According to rev-vdW-DF2, CH2C(CH)CH2 adsorbed at the Ru/Si-terminated (110) face of CsCl-type RuSi has a nearest surface Si distance from adsorbate C of 1.87 Å, a nearest surface Ru distance from adsorbate C of 2.19 Å, a longest C-H bond length in the adsorbate of 1.10 Å and a longest intra-adsorbate C-C bond length of 1.47 Å.

According to r2SCAN, interstitial H at the metastable form of the coincidence interface of Al-terminated θ-CuAl2(001) with N-terminated WC-type TaN(0001) (most stable site, one solute atom per 1.08 nm², matched at 3:15 surface cells, rotated by 15°, TaN strained by 0.1% and -3.7%) (remark: an idealized interface, with no sites tried inside the TaN; the clean interface may be only metastable; a lower structure may exist) has a minimum H-Cu distance from the solute of 1.64 Å, a minimum H-Al distance from the solute of 1.83 Å, a Bader charge on the H solute atom of -0.73 e and a Voronoi polyhedral volume of the H solute atom of 12.1 Å3.

At the DD-r2SCAN level, a Ru-for-Ge substitution (Ru_Ge) in rutile GeO2 in P42/mnm (lowest-energy configuration for each charge state) (remark: not checked against measurements) shows a (+1/0) thermodynamic transition level above the valence band edge of 1.45 eV, a pressure coefficient of the (+1/0) transition level relative to the valence band maximum of -1 meV/GPa and a pressure derivative of the (+1/0) level depth below the conduction-band minimum of 53 meV/GPa.

At the HISS level, a Ca interstitial (Ca_i) in diamond cubic Si in Fd-3m (total magnetization (μB): 0 for q = +2, 1 for q = +1) shows a generalised configuration coordinate offset ΔQ between the +2 and +1 charge states of 0.43 amu^½ Å and a maximum ionic displacement between the +2 and +1 charge states of 0.02 Å.

According to scalar-relativistic MP2, an isolated pair of neutral Si and Bi atoms (lowest electronic state found, head-on collision, by centre-of-mass energy) (remark: not checked against measurements; lacks spin-orbit coupling, which matters here) has a distance of closest approach at 1 eV of 1.869 Å, a distance of closest approach at 3 eV of 1.785 Å, a distance of closest approach at 10 eV of 1.612 Å, a distance of closest approach at 30 eV of 1.379 Å and a distance of closest approach at 100 eV of 1.087 Å.

According to r2SCAN+rVV10, wz-AlN with Zr and compensating vacancies on 6.25% and 2.08% of the cation lattice sites, respectively ((0001) film, -3% biaxial strain, one Al44Zr3N48 SQS, single-domain) (remark: not checked against measurements) has a stiffness coefficient C11 of 413 GPa, a stiffness coefficient C12 of 181 GPa, a stiffness coefficient C13 of 124 GPa, a stiffness coefficient C33 of 364 GPa and a stiffness coefficient C44 of 97 GPa.

According to DD-RSH-CAM, a Pt interstitial (Pt_i) in hexagonal BN has a nearest-neighbour Pt–N distance, charge state +2 of 2.34 Å, a nearest-neighbour Pt–N distance, charge state +1 of 2.09 Å, a nearest-neighbour Pt–N distance, charge state 0 of 2.08 Å and a nearest-neighbour Pt–B distance, charge state -2 of 2.12 Å.

At the HSE06 on r2SCAN geometries level, an O atom (bonded to 2 Ga and 1 Zn; 3.92 Å from the defect) at interstitial H (charge +1; as a hydroxyl; nearest metals Zn at 2.4 Å, Ga at 2.4 Å, Ga at 2.5 Å, Ga at 2.5 Å and Zn at 2.6 Å) in amorphous 1:3:6 indium-gallium-zinc oxide (remark: such values missed their lab check; a learned potential made the glass; includes a lasting rearrangement of the glass) shows a ¹⁷O C_Q of 5.30 MHz.

At the RPBE level, the vacancy-mediated jump of one Pd solute atom into an adjacent vacant Al site in Al in Fm-3m (2.83 Å hop along (0, 0.5, 0.5) in fractional coordinates) (remark: not checked against measurements) shows a migration energy E_m of 0.76 eV.

At the r2SCAN level, boron trapped by the rhodium vacancy in RhAl in Pm-3m (8 Al and 6 Rh around the boron atom) (remark: not checked against measurements) shows a binding energy of interstitial boron to the vacancy excluding ZPE (positive for attraction) of 1.41 eV and an E_bind(B_i–vacancy) incl. ZPE (attraction positive) of 1.50 eV.

At the optB88-vdW//rev-vdW-DF2 level, the conversion of surface-bound RuOF4 and Si(CH3)3 into surface-bound RuOF3 and SiF(CH3)3 on Ru(0001) (remark: this method puts whole depositions too far uphill) shows an energy change of the surface reaction, each species adsorbed on its own of -0.91 eV.

At the ωB97M-V//ωB97X-D3(BJ) level, the gas-phase abstraction Rh(acac)(cod) + H → Rh(CH3C(O)CHC(CH2)O)(cod) + H2 (acac: acetylacetonate, cod: 1,5-cyclooctadiene) (remark: this method missed its lab check on activation energies) shows an activation enthalpy ΔH‡ at 298 K for the doublet pathway from isolated reactants of 29.3 kJ/mol.

At the LAK on r2SCAN geometries level, 4H-SiC (P63mc) doped with indium to 3.0×10²¹ cm⁻³ (6.25% of the carbon sites) (ordered array of neutral impurities on hexagonal (h) sites, 4 nearest-neighbor Si, pure host's r2SCAN lattice, local symmetry 3m, spin-orbit coupling neglected) (remark: not checked against measurements; another form is close in energy, and other methods may prefer it) shows a calculated mean energy of the second-lowest majority-spin In p level in the gap (above the valence band edge) of 3.26 eV, a calculated bottom of the second-lowest majority-spin In p level in the gap (above the valence band edge) of 2.98 eV, a calculated top of the second-lowest majority-spin In p level in the gap (above the valence band edge) of 3.66 eV, a filling of the second-lowest majority-spin In p level in the gap of 0.0 % and a share on In of the second-lowest majority-spin In p level in the gap of 35 %.

According to CCSD(T)//ωB97X-D3(BJ), the gas-phase dissociative electron attachment e⁻ + CoCl2(NH2) → CoCl(NH2) + Cl⁻ (remark: not checked against measurements) has a thermodynamic threshold (T = 0 K) of -1.28 eV.

According to r2SCAN (VASP), In on Ga's site at the antiphase boundary on (110) in GaSb in F-43m (charge 0) (remark: not checked against measurements) has an E_seg at the site nearest the fault plane, negative for binding of 0.069 eV and a segregation energy at the lowest-energy site near the fault (negative = bound) of -0.003 eV.

According to r2SCAN, a Zn atom (bonded to 4 O; 2.47 Å from the defect) at an O vacancy holding two H (charge +2; as one H on metal and a hydroxyl; the missing O was bonded to 2 In and 2 Zn; nearest metals Zn at 2.0 Å, In at 2.1 Å, In at 2.6 Å, Zn at 3.0 Å and Zn at 3.0 Å) in amorphous In-Zn-O with In:Zn = 1:2 (remark: such values missed their lab check; a learned potential made the glass) has a ⁶⁷Zn NMR quadrupolar coupling parameter C_Q of 33.9 MHz and a quadrupole asymmetry parameter η of 0.36.